Calculations on a (001)-oriented surface of orthorhombic YRh4Si2 in #62 (Rh termination above Si) with r2SCAN meta-GGA yield a half the trace of the surface stress tensor (tensile positive) of 1.8 N/m. With r2SCAN meta-GGA, we obtain for a neutral vacancy on the sulfur sublattice (VS) in orthorhombic Nb14S5 in #62 (S-rich chemical potential, lattice site 4c, frac. coords. [0.29, 0.25, 0.08]) a defect formation enthalpy ΔH_f of 3.13 eV. Calculations on a neutral vacancy on the strontium sublattice (VSr) in brownmillerite Sr2In2O5 (μ_Sr at the Sr-rich limit) with r2SCAN meta-GGA yield a defect formation enthalpy ΔH_f of 7.58 eV. Calculations on F on Te's site in BaYCuTe3 in Cmcm (site 8f at 0 0.36 0.56) with r2SCAN+rVV10 with HSE06 band edges yield a (+/0) donor level above the valence band of 1.13 eV and a (+/0) donor level below the conduction band of 0.03 eV. With r2SCAN+rVV10 with HSE06 band edges, we obtain for chlorine at the oxygen position (ClO) in triclinic tin(IV) iodate in #2 (2i site, fractional coordinates 0.27, 0.14, 0.55, in equilibrium with the competing phases the host would decompose into) an energy of defect formation with the Fermi level at the gap centre of 2.06 eV. With r2SCAN meta-GGA, we obtain for a (001)-oriented surface of tetragonal CuScOSe in #129 (half a plane of Cu termination above Se, from the bulk band edges) an ionization potential of 5.12 eV. With r2SCAN on a learned potential's paths, we obtain for migration of the boron vacancy in c-boron nitride (ion charge: 3, path: the easiest) a migration barrier of 3.69 eV. With r2SCAN meta-GGA, we obtain for a self-trapped hole (STH) in monoclinic Zn3Se2S in #9 (remark: no self-trapped carrier was found) a trapping energy E_trap of 0.00 eV. Calculations on fluorine at the selenium position (FSe) in tetragonal thorium oxyselenide in #129 with HSE06 hybrid DFT yield a (+/0) donor level above the valence band of 1.60 eV and a (+/0) donor level below the conduction band of 0.01 eV. With HSE06 hybrid DFT, we obtain for the boron-oxygen pair (BSi–ON) in β-silicon nitride in #176 a total magnetic moment in charge state 0 of 0 Bohr magnetons and a total magnetic moment in charge state -2 of 0 Bohr magnetons. With r2SCAN+rVV10 with HSE06 band edges, we obtain for lithium at the strontium position (LiSr) in rhombohedral SrCaTeSe in #160 (remark: further charges may be stable) an unpaired-electron count n_unp at a net charge of 0 of 1 and an unpaired-electron count n_unp at a net charge of -1 of 0.00. Calculations on chlorine at the oxygen position (ClO) in zircon (ZrSiO4) (at the chemical potential limit most favorable to the defect) with r2SCAN with HSE06 band edges yield a defect formation energy at the valence band maximum (q = +1) of -1.11 eV, a defect formation energy at the valence band maximum (q = 0) of 4.19 eV and a defect formation energy at the valence band maximum (q = -1) of 8.89 eV. Calculations on a vacancy on the mercury sublattice (VHg) in cubic HgCd3S4 in #215 with r2SCAN+rVV10 with HSE06 band edges (remark: further charges may be stable) yield a (4+/2+) transition level above the valence band of 0.06 eV, a (4+/2+) transition level below the conduction band of 1.61 eV, a (2+/-) transition level above the valence band of 0.55 eV, a (2+/-) transition level below the conduction band of 1.11 eV, a (-/2-) double acceptor level above the valence band of 0.80 eV and a (-/2-) double acceptor level below the conduction band of 0.87 eV. With r2SCAN meta-GGA, we obtain for a (001)-oriented surface of monoclinic DyMoO4Cl in #12 (O termination above Mo) (remark: 4f levels left out) a half the trace of the surface stress tensor (tensile positive) of 1.0 N/m. With r2SCAN meta-GGA, we obtain for a random alloy of Pd0.492Al0.508 in Fm-3m an E_mix of -653.6 meV per atom, an interaction parameter Ω of -2.615 eV per shared site, a spin magnetisation per atom of 0.00 μB per atom, a volumetric mass density of 7.43 g cm⁻³ and a V/V_Vegard − 1 of -4.3 %. Calculations on fluorine at the sulfur position (FS) in tetragonal platinum(II) sulfide in #84 with r2SCAN with HSE06 band edges yield a (+/0) donor level above the valence band of 1.21 eV and a (+/0) donor level below the conduction band of 0.04 eV. Calculations on a (110)-oriented surface of monoclinic Ti6In2O in #12 (TiIn termination above 2 Ti) with r2SCAN meta-GGA yield a half the trace of the surface stress tensor (tensile positive) of 2.1 N/m. Calculations on a (20-1)-oriented surface of monoclinic CrV2S4 in #12 (S termination above VS) with r2SCAN meta-GGA yield a surface energy γ of 0.44 J m-2. With HSE06 hybrid DFT, we obtain for a (101)-oriented surface of triclinic RuSi4P4 in #1 (Si termination above P, from the bulk band edges) an ionization potential of 5.87 eV. With r2SCAN meta-GGA, we obtain for a (101)-oriented surface of tetragonal BaIrGe3 in #107 (Ba termination above Ge and Ir and, on the other side, Ge termination above Ge and Ir) a mean specific surface energy of 0.99 J m-2 and an average of the principal surface stresses (mean of both faces, tension positive) of 1.5 N/m. With r2SCAN+rVV10, we obtain for monoclinic NaAsBr4 in #15 a monolayer thickness excluding van der Waals radii of 5.91 angstrom, a d_interlayer (bulk) of 7.73 angstrom and a closest atomic contact between neighboring layers of 3.84 angstrom. Calculations on a (201)-oriented surface of monoclinic Sr6Sc2Al4O15 in #5 (O (out of SrAlO) termination above SrAl (out of SrAlO) and O, from the bulk band edges) with HSE06 hybrid DFT yield an EA of 2.16 eV. Calculations on the carbon-lithium pair (C_O–Li_i) in α-quartz silica with r2SCAN meta-GGA (remark: the host may rearrange around C_O–Li_i(+3); C_O–Li_i(+3) may not be converged) yield a metastable (3+/2+) triple donor level above the valence band of 0.57 eV. Calculations on a (101)-oriented surface of tetragonal CaLaSn in #139 (Ca termination above La) with r2SCAN meta-GGA yield a work function of 2.69 eV.